Compound; Functional; Remark; Thermochemical threshold at 0 K [eV]
the gas-phase dissociative electron attachment e⁻ + Te(OH) → Te⁻ + OH; B2GP-PLYP-D3(BJ)//ωB97X-D3(BJ); not checked against measurements; 0.74
gas-phase dissociative ionization e⁻ + SiH2(vinyl) → SiH(vinyl)⁺ + H + 2 e⁻; ωB97M-V//ωB97X-D3(BJ); not checked against measurements; 10.94
gas-phase dissociative electron attachment e⁻ + NiCpH → NiH + Cp⁻; CCSD(T)//ωB97X-D3(BJ); not checked against measurements; 1.33
gas-phase dissociative electron attachment e⁻ + BH2(NEtMe) → BH(NEtMe) + H⁻; ωB97M-V//ωB97X-D3(BJ); not checked against measurements; 3.81
gas-phase DEA reaction NiOBr + e⁻ → NiBr + O⁻; r²SCAN-D4//ωB97X-D3(BJ); not checked against measurements; 2.69
La⁺ production in the gas phase through e⁻ + LaH → La⁺ + H + 2e⁻; CCSD(T)//ωB97X-D3(BJ); "not checked against measurements; an atom's spin-orbit lowering may be too small"; 8.29
Cl-loss channel forming TaFCl2⁻ in DEA to gaseous TaFCl3; ωB97M-V//ωB97X-D3(BJ); not checked against measurements; 3.06
e + Pt(CO)2(PH3) → PH3 + Pt(CO)2+ + 2e (dissociative ionization, gas phase); PBE0-D3(BJ)//ωB97X-D3(BJ); not checked against measurements; 10.01
gas-phase ion-pair formation e⁻ + ZrCl3(NHMe) → ZrCl3⁻ + NHMe⁺ (rearranged) + e⁻; B2GP-PLYP-D3(BJ)//ωB97X-D3(BJ); "not checked against measurements; a ground state's spin is unsure; spin-contaminated"; 8.78
electron-impact ion-pair formation from gas-phase IrCl(PF3)2 giving Ir(PF3)2⁺ and Cl⁻; ωB97M-V//ωB97X-D3(BJ); not checked against measurements; 8.35
gas-phase dissociative ionization e⁻ + Nb(NtBu)Cl3 → Nb(NtBu)Cl2⁺ + Cl + 2 e⁻; r²SCAN-D4//ωB97X-D3(BJ); not checked against measurements; 12.15
the gas-phase ion-pair formation e⁻ + NbF5(OH2) → NbF5⁻ + H2O⁺ + e⁻; r²SCAN-D4//ωB97X-D3(BJ); not checked against measurements; 11.61